crystal & space group & system & theory & result \\
\hline
PdCuAl2 & P4/mmm, no. 123 & neutral V_Pd center, 32-atom simulation cell & optB88-vdW & density of states within about 0.4 eV of the Fermi level 0.220 states/eV per atom \\
PbBrI & Pnma, no. 62 & - & PBE0-1/3 & computed widest gap near the Fermi level 4.724 eV; computed gap between filled and empty levels 4.724 eV \\
MoGeSi & Fmm2, no. 42 & - & DFT-HSE06 & computed band gap 0.00 eV \\
Zr3In & P63/mmc & (0001) surface, 10.3 Å film & HSEsol & density of states within about 0.2 eV of the Fermi level 1.163 states/eV per atom \\
Zn2Cl3Br & Pmm2, no. 25 & Se_Cl center (site 3 of 3), substitution level 1/12 & LDA (VWN) & net spin moment of the cell 1 μB; largest spin moment on one atom 0.466 μB \\
α-titanium & P63/mmc, no. 194 & Ir_Ti center, substitution level 1/36 & r²SCAN+SOC & density of states within about 0.4 eV of the Fermi level 1.189 states/eV per atom \\
Ge5Si9C2 & Pm & Sn substituting for Si (site 4 of 9), 1 in 18 & DFT-r2SCAN & lattice constant a 6.471 Å; lattice constant b 3.750 Å; lattice constant c 12.40 Å; mean distance from the doped site to its 4 nearest neighbours 2.503 Å; change in volume per atom 2.087 % \\
Ru3PtAl4 & R-3m, no. 166 & (11-20) face, slab thickness = 6.3 Å & r²SCAN+SOC & density of states within about 0.2 eV of the Fermi level 0.626 states/eV per atom \\
BeTlBr3 & C2/m & - & DFT (LDA) & hole mass (harmonic mean over directions) 1.616 m_e \\
SiSO & I212121 & - & DFT-PBEsol & shear modulus (Hill average) 25.54 GPa; Young's modulus (Hill average) 59.89 GPa; Poisson's ratio (Hill average) 0.172; longitudinal speed of sound in a polycrystal 5.292 km/s; transverse speed of sound in a polycrystal 3.329 km/s; elastic Debye temperature 414.1 K \\
MgRuAs & P4/nmm, no. 129 & neutral V_Ru center, 24-atom simulation cell & HISS & density of states within about 0.4 eV of the Fermi level 0.350 states/eV per atom \\
InSbSe3 & P3m1, no. 156 & atomically thin sheet, 1L & r²SCAN+D3(BJ) & cleavage energy 0.33 J/m² \\
RbAlSe2 & C2/c, no. 15 & - & DFT-PBEsol & static dielectric constant 8.7 \\
WMo3Se6Te2 & P-6m2, no. 187 & Sb_Te center, substitution level 1/6 & r²SCAN+D3(BJ) & computed widest gap near the Fermi level 0.353 eV; computed gap between filled and empty levels 0.000 eV \\
SrPbZr3O8 & Cm, no. 8 & - & vdW-DF3-opt1 & volume 15.4 Å³ per atom \\
CdGaSbTe & R3m & (11-20) surface, 6.6 Å film & DFT-r2SCAN & ionization energy 5.18 eV \\